DFT results

formula, symmetry, method, colour CIELAB (L*), colour CIELAB (a*), colour CIELAB (b*), colour CIELAB (C*)
Ru2HfGe, No. 225, DFT (r2SCAN), 77, -4, 5, 6
MgIn6Sn2, P-3m1, DFT (r2SCAN), 95, 0.00, 0.00, 0.00